{"formula": "one He atom on free-standing monolayer 1H-MoS2 with two neighbouring S vacancies in the upper face", "case": "at the transition state for passing through", "xc": "RPBE-D3(0) on r2SCAN+rVV10 geometries", "size of the largest atomic moment that opposes the main one (in its PAW sphere) [μB]": 0.47, "size of the largest atomic moment (in its PAW sphere) [μB]": 0.47}
{"formula": "one Kr atom on free-standing graphene with a six-atom hole (one ring)", "case": "in its physisorption well", "xc": "RPBE-D3(0) on r2SCAN+rVV10 geometries", "size of the largest atomic moment that opposes the main one (in its PAW sphere) [μB]": 0.52, "size of the largest atomic moment (in its PAW sphere) [μB]": 0.52}